monoclinic V2O4F in Cc | r2SCAN+U shifted to the HSE06 gap | refractive index at long wavelengths: 2.03 | electronic permittivity: 4.12 | refractive index at 589 nm: 2.12 | birefringence at long wavelengths: 0.208 | birefringence at 589 nm: 0.229 | Abbe number: 13
rhombohedral BiPd3Ca2 in R-3m | r2SCAN | interband ε2 (3 eV): 6.4 | interband ε2 (5 eV): 6.4
LaCuAu4Al2 in R-3m | r2SCAN | formation energy: -0.54 eV per atom
orthorhombic Ga2MgLa8 in Immm | r2SCAN | formation energy: -0.23 eV per atom
hexagonal FGT in P63/mmc | r2SCAN+rVV10 | colour CIELAB (L*): 76 | colour CIELAB (a*): -7 | colour CIELAB (b*): 9 | colour CIELAB (C*): 12
HfZrNi2Pd2In2 in P-4m2 | r2SCAN | states at Fermi level with spin-orbit coupling: 0.67 per eV per atom
rhombohedral GaCo4Ti3 in R-3m | r2SCAN | mean Bader charge (Ti): 1.36 e | mean Bader charge (Co): -0.99 e | mean Bader charge (Ga): -0.10 e
tetragonal PtRh9Ni2 in P4/mmm | r2SCAN | resistivity times mean free path along worst axis: 12.3 ×10⁻¹⁶ Ω m²
Rb3Hg2Br5Cl2 in I4/mmm | r2SCAN+rVV10 shifted to the HSE06 gap | computed onset above band gap: 1.16 eV | onset of direct absorption at 10 per μm: 3.66 eV | direct absorption at 589 nm: 4.3 per μm | efficiency of an ideal solar cell 0.5 μm thick by direct absorption: 6.7 %
orthorhombic NiLaB3O7 in Cmme | r2SCAN+U | mean Bader basin volume (La): 17.8 Å³ | mean Bader basin volume (Ni): 8.8 Å³ | mean Bader basin volume (B): 1.2 Å³ | mean Bader basin volume (O): 11.3 Å³
AgCd2(PO4)2 in P-1 | r2SCAN | mean Bader charge (Ag): 1.09 e | mean Bader charge (Cd): 1.44 e | mean Bader charge (P): 3.86 e | mean Bader charge (O): -1.46 e
orthorhombic Rh5Sc2Ge in Pbam | r2SCAN (remark: metallic, and in good metals electrons carry most of the heat) | bulk over shear modulus: 2.30 | longitudinal sound speed: 5.68 km/s | transverse sound speed: 2.98 km/s | mean sound speed: 3.33 km/s | Debye temperature: 404 K | minimum lattice thermal conductivity: 1.1 W/(m K)
tetragonal ZnCuMg5 in P4/mmm | r2SCAN | width of hyperbolic range: 0.00 eV | mean interband ε2 from 800 to 2500 nm: 31
monoclinic Ir5La7 in C2/m | r2SCAN | volume: 28.0 Å³ per atom
orthorhombic Au3PdLa3 in Imm2 | r2SCAN | mean Bader basin volume (La): 23.2 Å³ | mean Bader basin volume (Pd): 23.8 Å³ | mean Bader basin volume (Au): 30.0 Å³
orthorhombic MoHfSi in Pnma | r2SCAN | mean interband ε2 from 800 to 2500 nm: 36